DFT results

MoSi2 (I4/mmm), cleavage through a sheet of Fe on Mo sites in the (001) plane, C11b structure, 2.44 Fe per nm² or 1 per 4 primitive cells of the plane, neutral cell, cut between atomic planes 1.33 Å apart, with Si outermost on both sides
functional: DFT (r2SCAN)
remark: not checked against measurements
change in relaxed work of separation per Fe atom (bulk-to-surface segregation energy, negative if embrittling): -1.25 eV
relative change in relaxed work of separation with respect to the pure crystal: -9.9 %
relaxed W_sep (total for the two surfaces): 4.44 J m-2